With r2SCAN+rVV10, we obtain for GaCdSbTe in Pca21 (temperature: 300) a lattice thermal conductivity along the most conductive direction at 300 K (BTE, r2SCAN) of 4.60 W/(m K), a r2SCAN-BTE orientationally averaged lattice thermal conductivity at 300 K in the isotopically pure limit of 4.23 W/(m K), a Γ_4ph/Γ_total of heat-carrying phonons at 300 K (r2SCAN, BTE) of 17.0 %, a phonon mean free path at 50% cumulative lattice thermal conductivity at 300 K (BTE, r2SCAN) of 150.4 nm, a r2SCAN-BTE κl ∥ a at 300 K of 3.95 W/(m K) and a κ_lat,b (300 K, BTE, r2SCAN) of 4.00 W/(m K). Calculations on the (100) surface of GaAl4Sb5 in I-4 with r2SCAN+rVV10 yield a surface energy σ of 0.8 J/m². With r2SCAN meta-GGA, we obtain for La5N4Cl in C2/m an offset of the first spectral maximum above the first inflection of 3.4 eV. With r2SCAN meta-GGA, we obtain for IrCrO4 in I41md a ρ of 8.41 g cm⁻³, a decomposition energy (negative if stable) of 5 meV/atom, an energy of cohesion of 5.24 eV per atom and a N(EF) of 0.32 per eV per atom. Calculations on Sb4SiTe7 in P-3m1 (start: r²SCAN) with GW (G₀W₀@r2SCAN) yield a computed band gap of 0.6 eV. Calculations on Mo5Ge3 in I4/mcm with r2SCAN, from the optical spectrum yield a free-carrier plasma frequency ωp of 3.17 eV. With r2SCAN+U+rVV10, we obtain for Fe2ZnCl8 in C2/m a magnetic moment per atom of 0.0 Bohr magnetons per atom. Calculations on InRhPr in P-62m with r2SCAN meta-GGA (remark: 4f levels left out) yield a computed band gap of 0.0 eV. Calculations on ZnAgSr3 (10-1) in P21/m with r2SCAN meta-GGA yield a vacuum work function of 2.8 eV. Calculations on defect chalcopyrite cadmium indium telluride in I-4 with a thermal average over PBEsol's bands (fitted to HSE06's, with spin-orbit coupling) yield a conduction-band conductivity mass m*σ based on HSE06 band energies of 0.146 m₀. Calculations on TcHfB2 in Pnma with r2SCAN meta-GGA yield an average volume per atom of 11 Å³ per atom. Calculations on Co2Ni3 in I4/mmm with r2SCAN meta-GGA yield a maximum local moment m_max of 2.00 Bohr magnetons, a magnetization of 1.29 T, a magnitude of the spin polarisation of the Fermi-level density of states of 63 % and an energy of the lowest non-ferromagnetic order relative to the ferromagnetic state of 34 meV per magnetic atom. In the lab, Ni0.6Co0.4 (alloy, fcc, Fm-3m) shows a saturation magnetisation of 1.16 T.